Computed values

Calculations on trigonal Na2HI [No. 152] (ISPIN = 1) with r²SCAN+rVV10 yield a density of 2.81 g/cm³ and a cohesive energy of 2.36 eV/atom. With r2SCAN meta-GGA, we obtain for cubic Mg9NiAu6 [No. 221] a magnetic moment of 0.00 μB/atom. With r2SCAN meta-GGA, we obtain for orthorhombic Ta3Sn2B4(001) [No. 71] (remark: on (001), next to Sn) a barrier to splitting gaseous H2O in r2SCAN of 0.70 eV, a barrier to splitting adsorbed H2O in r2SCAN of 0.79 eV, a transition-state energy for splitting H2O in r2SCAN of 0.7 eV and an energy of H2O's fragments side by side in r2SCAN of 0.13 eV. With r²SCAN+rVV10, we obtain for monoclinic CsWS3(001) [No. 12] a surface energy of 0.14 J/m2. Calculations on rhombohedral Ni2Ir3Ga3 [No. 166] with r2SCAN meta-GGA (remark: the magnetic order is undecided) yield a largest atomic moment of 0.25 μB, a magnetisation of 0.00 T, a size of the spin polarisation at Fermi level of 0.00 % and a lead of parallel spins over the best other order of 0.0 meV per magnetic atom. Calculations on triclinic NiFeTi3Mo17S39(001) [No. 1] with r2SCAN meta-GGA yield an adsorption energy of whole H2O in r2SCAN of -1.19 eV. Calculations on tetragonal LaNiIrGaGe(100) [No. 129] with r2SCAN meta-GGA (remark: on (100), next to Ir) yield a barrier to splitting gaseous CH4 in r2SCAN of 0.80 eV, a barrier to splitting adsorbed CH4 in r2SCAN of 0.99 eV, a transition-state energy for splitting CH4 in r2SCAN of 0.80 eV and an energy of CH4's fragments side by side in r2SCAN of 0.24 eV. With r²SCAN+rVV10, against HSE06's band edges, we obtain for a H_i center in romarchite (SnO) a formation energy of interstitial H⁺ at the valence-band top of 1.74 eV.